Q: What does harmonic transition-state theory on r2SCAN+rVV10//rev-vdW-DF2 give for CH2C(O)CCO(a) → CHC(O)CCO(a) + H(a) on the Ir(211) facet (remark: the same calculation in rev-vdW-DF2 missed its lab check on barriers)?
A: The decadic logarithm of the forward rate coefficient in s⁻¹ at 200 °C is 7.8, the decadic logarithm of the forward rate coefficient in s⁻¹ at 300 °C is 8.9, the decadic logarithm of the forward rate coefficient in s⁻¹ at 400 °C is 9.6 and the log10 of the reverse reaction rate per site in s⁻¹ at unit coverages and 300 °C is 5.1.

Task: estimate the transition-state theory on r2SCAN+rVV10 result for the reaction Ru(tmm)(CO)3 → C7H5O3Ru* + H* (by C-H scission; Ru(tmm)(CO)3 = tricarbonyl(trimethylenemethane)ruthenium) at a full inhibitor layer of (dimethylamino)trimethylsilane (bound by SiMe3(NMe2) → SiC5H14N* + ½ H2; 2.0 per nm²), less one molecule per cell, on bare tungsten(110) (surface cell area 1.48 nm², p = 10 Pa) (remark: not checked against measurements; with estimated vibrations).
Answer: log₁₀ of the Arrhenius prefactor for the surface reaction starting from the adsorbed state, in s⁻¹, at 250 °C 13.1 and log10[k(250 °C)/s⁻¹] for the adsorbed precursor state reacting 10.5

Q: What does RPBE give for O trapped at a vacancy in Co in Fm-3m (ferromagnetic, O next to 5 Co, including the vacancy's formation, O taken from H2O with release of H2) (remark: not checked against measurements)?
A: The heat of solution without zero-point correction is 3.24 eV and the dissolution energy including zero-point vibrational energy is 3.02 eV.

Q: What does LAK on r2SCAN geometries give for a Ga atom (neighbours O at 1.84, 1.85, 1.87 and 1.89 Å; nearest metal Ga at 3.02 Å; 4.6 Å from the defect) at an O vacancy (charge +1; the missing O was bonded to 1 Ga and 2 Zn; nearest metals Ga at 1.6 Å, Zn at 1.9 Å, Zn at 1.9 Å, Zn at 3.4 Å and Zn at 3.5 Å) in a-GaZnO (Ga:Zn = 1:1) (remark: a learned potential made the glass; this form is never the stable one in HSE06)?
A: The s-orbital spin population in the atom's PAW sphere is 0.004 electrons, the np↑ − np↓ within the atomic PAW sphere is 0.003 electrons and the net spin of d character in the atom's projector augmented-wave sphere is 0.001 electrons.

Q: What does HSE06 on r2SCAN geometries give for an O atom (bonded to 2 Ga and 1 Zn; 3.29 Å from the defect) at an O vacancy (charge 0; the missing O was bonded to 1 Ga and 2 Zn; nearest metals Ga at 1.6 Å, Zn at 1.7 Å, Zn at 2.4 Å, Zn at 2.8 Å and Zn at 2.8 Å) in a-GaZnO (Ga:Zn = 1:5) (remark: such values missed their lab check; a learned potential made the glass)?
A: The ¹⁷O quadrupolar coupling constant C_Q is 5.03 MHz.

Q: What does r2SCAN+rVV10 give for polar orthorhombic (Pca21) HfO2 with Ce on 6.25% of the cation sites ((111) film at 0% biaxial strain, one quasi-random Hf30Ce2O64 cell, single domain, axis 1 the long one and 3 along the polarization as counted from fluorite) (remark: not checked against measurements)?
A: The elastic modulus C44 is 95 GPa, the elastic modulus C55 is 93 GPa and the elastic modulus C66 is 133 GPa.

Task: estimate the rev-vdW-DF2 result for HfCl4 adsorbed on a bare TaC(100) slab (intact molecule, surface coverage 0.78 nm^-2) (remark: the same calculation in r2SCAN+rVV10 missed its lab check).
Answer: ΔE_ads (negative means binding) -3.64 eV

Q: What does PBEsol ΔSCF on r2SCAN+rVV10 geometries give for a Sn atom (bonded to 4 F, and to 2 O of the surface) of intact adsorbed SnF4 on SiO2(101) (α-cristobalite, single SiOH: 4.9 nm⁻²) (at a coverage of 0.61/nm²) (remark: not checked against measurements)?
A: The Sn 3d5/2 chemical shift referenced to the tin atom bonded to 4 F in the free SnF4 molecule is -2.24 eV.

Q: What does PBE0-D3(BJ) on r2SCAN+rVV10 geometries give for the reaction Si-O + HCl → Si-Cl + H-O of one molecule with one Si-O bond in H-free amorphous silicon oxycarbide with 9 at.% C (Si42C10O64 model) (single typical site: bond length 1.63 Å, Si under attack with 4 O neighbors, departing O with 2 Si neighbors and a bond angle of 134°) (remark: not checked against measurements; the glass is a bond-switching model)?
A: The pre-reaction complex (PRC) formation energy from the free gas molecule and the empty glass host is 0.94 eV.

Task: estimate the r2SCAN+rVV10 result for Ge-doped antipolar orthorhombic Pbca Hf0.5Zr0.5O2 with 6.25% of the cation sites occupied by Ge (epitaxially strained to the (111) plane of the polar phase at -1% biaxial strain, in its own lowest-energy orientation, single Hf15Zr15Ge2O64 SQS) (remark: not checked against measurements).
Answer: calculated energy band gap (counting any defect levels) 4.01 eV

Task: estimate the DD-RSH-CAM result for Ta on In's site in zinc-blende InAs in F-43m.
Answer: minimum Ta–As interatomic distance in charge state +2 2.49 Å and magnitude of the Ta displacement from its lattice site for defect charge +2 0.07 Å

Q: What does r2SCAN+rVV10 give for wurtzite AlN with 16.7% La on the cation sublattice ((0001) film, +3% biaxial strain, one Al40La8N48 SQS, single-domain) (remark: not checked against measurements)?
A: The stress-form piezoelectric constant (e33) is 1.69 C/m², the stress-form piezoelectric constant (e31) is -0.43 C/m², the stress-form piezoelectric constant (e15) is -0.37 C/m² and the effective e31 of a clamped film is -1.05 C/m².

Task: estimate the HSE06 result for a zirconium self-interstitial in monoclinic ZrO2 (charge +3, spin 1/2, about C1 symmetry, nucleus: O with 4 Zr at 2.05 to 2.25 Å, 2.05 Å from the atom with the most spin).
Answer: a_iso(¹⁷O) -0.59 MHz, A_dip(¹⁷O) (A∥ = A_iso + 2A_dip) -3.76 MHz, eQV_zz/h at the ¹⁷O nucleus -1.58 MHz, EFG asymmetry (Vxx − Vyy)/Vzz 0.76, net spin within the atom's Voronoi cell 0.029 electrons and Np↑ − Np↓ in the atom's PAW sphere 0.010 electrons

Task: estimate the r2SCAN result for cleavage along a (111) plane decorated with H interstitials in Al in Fm-3m, no. 225 (1.61 H atoms/nm² (1 per 9 primitive surface cells), charge-neutral supercell, cleaved between atomic layers 2.30 Å apart).
Answer: relaxed ΔW_sep per H atom (bulk-to-surface E_seg, negative if embrittling) -0.60 eV and relative change in relaxed W_sep vs. the pure crystal -8.2 %

Q: What does B2GP-PLYP-D3(BJ)//ωB97X-D3(BJ) give for the gas-phase reaction e + SiH3SiH → SiH3⁺ + SiH + 2e (remark: not checked against measurements)?
A: The Eth (thermochemical, 0 K) is 10.58 eV.

Task: estimate the RPBE//rev-vdW-DF2 result for CF2(a) → CF(a) + F(a) on the Rh(211) facet.
Answer: activation barrier relative to the adsorbed reactant 0.87 eV

Q: What does CCSD(T)//ωB97X-D3(BJ) give for electron-impact ion-pair formation of P⁺ and S⁻ from gas-phase PS (remark: not checked against measurements)?
A: The Eth (thermochemical, 0 K) is 12.79 eV.

Q: What does HSE06 on r2SCAN geometries give for an O atom (neighbours Ga at 1.86 Å (which has 5 O), Ga at 1.86 Å (3 O), Ga at 2.16 Å (5 O); 3.13 Å from the defect) at an O vacancy (charge 0; the missing O was bonded to 1 In and 2 Ga; nearest metals Ga at 1.4 Å, Ga at 1.5 Å, In at 2.3 Å, In at 3.3 Å and In at 3.7 Å) in amorphous phase of InGaZnO4 (270 K/ps quench) (remark: such values missed their lab check; a learned potential made the glass; includes a lasting rearrangement of the glass)?
A: The ¹⁷O quadrupolar coupling constant C_Q is 6.05 MHz and the electric-field-gradient (EFG) asymmetry η is 0.62.

Q: What does optB88-vdW//rev-vdW-DF2 give for CCHOH(a) → CCHO(a) + H(a) on the Ru(0001) facet (remark: not checked against measurements)?
A: The reaction energy for separately adsorbed reactants and products is -0.14 eV.

Q: What does r2SCAN give for wurtzite GaN with 16.7% Y on the cation sublattice ((0001) epitaxial film, biaxial strain of -1%, alloy modelled by one Ga40Y8N48 SQS, spatially uniform P reversal passing through hexagonal BN-like layers)?
A: The Psp (half the switching charge along c) is 124.8 μC/cm².

Q: What does scalar-relativistic MP2 give for an isolated H⁰–H⁰ atom pair (lowest state found, referenced to the free atoms) (remark: not checked against measurements)?
A: The pair potential V(r) at r = 0.05 Å is 237.2 eV, the pair potential V(r) at r = 0.07 Å is 155.5 eV, the pair potential V(r) at r = 0.1 Å is 94.97 eV, the pair potential V(r) at r = 0.125 Å is 67.25 eV, the pair potential V(r) at r = 0.15 Å is 49.20 eV and the pair potential V(r) at r = 0.2 Å is 27.60 eV.

Task: estimate the DLPNO-CCSD(T)/CBS//B3LYP-D4 plus ωB97M-V/SMD solvation result for the aqueous cleavage of the Si-Br bond of SiH2(SiH3)-Br (a cluster model of silicon after a halogen's etch) by HF (3 further explicit waters, etchant at 1 mol/L, associative path) (remark: this method missed its lab check; the change with temperature is unreliable; rough, as its top isn't a saddle).
Answer: log10 of the Eyring rate constant per bond (s⁻¹) at 80 °C and 1 M etchant 5.8

Q: What does r2SCAN give for GaN in P63mc, no. 186 (B4 structure, compression ∥ [2-1-10], uniaxial stress state)?
A: The transverse strain along [0001] at 12% compressive strain is 1.7 % and the transverse strain along [0001] at 14% compressive strain is 2.0 %.

Task: estimate the r2SCAN result for a Zn atom (bonded to 4 O; 2.13 Å from the defect) at an O vacancy (charge +2; the missing O was bonded to 3 In and 1 Zn; nearest metals In at 2.1 Å, Zn at 2.1 Å, In at 2.3 Å, In at 2.7 Å and In at 3.3 Å) in a-In–Ga–Zn–O with cation ratio In:Ga:Zn = 2:1:2 (remark: such values missed their lab check; a learned potential made the glass).
Answer: C_Q (e²qQ/h) of ⁶⁷Zn -18.9 MHz and electric-field-gradient (EFG) asymmetry η 0.29

Q: What does HSE06 on r2SCAN+rVV10 geometries give for an isolated slab with 4 metal-atom layers built from bulk P21/c Hf0.5Zr0.5O2 in the (-111) orientation (alternately stacked hafnium and zirconium planes, uncoated) (remark: this method missed its lab check; the k-mesh can miss a band edge)?
A: The E_vac − E_VBM(bulk) averaged over both surfaces is 7.91 eV.

Task: estimate the PBE0-D3(BJ)//ωB97X-D3(BJ) result for the gas-phase dissociative ionization e⁻ + BClBr → BBr⁺ + Cl + 2 e⁻ (remark: not checked against measurements).
Answer: Eth (thermochemical, 0 K) 13.31 eV

Task: estimate the r2SCAN result for a freestanding (100) thin film (t = 0.71 nm) of CoSi2 in Fm-3m, no. 225 (5 atomic layers, symmetric Si termination) (remark: not checked against measurements).
Answer: energy per atom relative to the bulk crystal at 0 K (excess atoms referenced to diamond-structure Si) 0.436 eV/atom and nominal-area surface energy γ (0 K, excess atoms at the chemical potential of bulk Si in the diamond structure) 1.98 J m-2

Q: What does DLPNO-CCSD(T)/CBS//B3LYP-D4 plus ωB97M-V/SMD solvation give for the reaction of NH2OH with Si(OH)(NH2)2(NHSiH3) in water to give Si(OH)(NH2)2(ONH2) and SiH3(NH2) (undissociated species, c = 1 mol/L, pure H2O as implicit solvent only) (remark: checked against only a few measurements)?
A: The Gibbs free energy change for the reaction at 25 °C is -25.5 kJ/mol.

Task: estimate the HSE06 result for ScZn12 in I4/mmm, no. 139 (crystal structure from r2SCAN).
Answer: average Fermi velocity 11.7 ×10⁵ m/s

Task: estimate the rev-vdW-DF2 result for the elementary step HCO* → CO* + H* at the Al/Rh-terminated (110) surface of RhAl.
Answer: C-H bond length in the transition state (breaking bond) 1.33 Å, ν‡ (magnitude of the imaginary frequency, fixed slab) 252 cm-1, transition-state net Bader charge of the adsorbate -0.62 e and ZPE correction to the forward barrier -0.14 eV

Q: What does PBEsol ΔSCF on r2SCAN+rVV10 geometries give for a Ru atom (bonded to 10 C) of gaseous bis(ethylcyclopentadienyl)ruthenium (Ru(EtCp)2) (molecule in vacuo) (remark: its lab check passed, but lacked some of these elements; less sure for a transition metal in a compound)?
A: The core-level Ru 3d5/2 binding-energy shift (relative to Ru bonded to 10 C in gaseous RuCp2) is -0.29 eV.

Q: What does transition-state theory on optB88-vdW//r2SCAN+rVV10 give for the reaction MoCl5 → MoCl4* + Cl* at a full inhibitor layer of diethyl disulfide (bound by Et2S2 → 2 C2H5S*; 2.6 per nm²) on bare molybdenum(110) (surface cell area 1.54 nm², p = 10 Pa) (remark: not checked against measurements; an upper limit; the adsorbed precursor is ionized, so this holds only at about one per cell; the inhibitors move aside, over an unknown barrier; with estimated vibrations)?
A: The log10 of the net rate per site in s⁻¹ at 250 °C, ignoring competing reactions is 4.1, the log10 of the net rate per site in s⁻¹ at 400 °C, ignoring competing reactions is 4.1 and the log10 of the net rate per site in s⁻¹ at 550 °C, ignoring competing reactions is 4.0.